Task: estimate the PBE+D3 result for a two-dimensional structure of Cu3SnO4 (remark: doubtful: it includes the strain energy of another functional's geometry).
Answer: ΔE_mix vs. isostructural 2D SnO and 2D CuO -4.386 meV atom⁻¹